Computed values

With r²SCAN, we obtain for MnCr2Se2S2 [F-43m] a gap slope with pressure of 9.9 meV/GPa, a theoretical gap slope with log volume of -0.79 eV, a theoretical least direct gap slope with log volume of 0.34 eV, a log moment slope with log volume of 0.36 and a hydrostatic bulk modulus of 79.2 GPa.